Simulation summary

Task: estimate the r2SCAN molecular dynamics result for one impact of a neutral 25 eV He atom on single MoS2 sheet (incident along the normal, on a line that passes 1.44 Å from S at the top and 1.89 Å from S at the top, slab at 0 K) (remark: not checked against measurements; one trajectory, not a mean).
Answer: kinetic energy of the transmitted He 24.12 eV, share of its energy that the transmitted He keeps 96.5 %, exit angle of the transmitted He (from the normal) 6 degrees and scattering angle of the transmitted He (from its incident direction) 6 degrees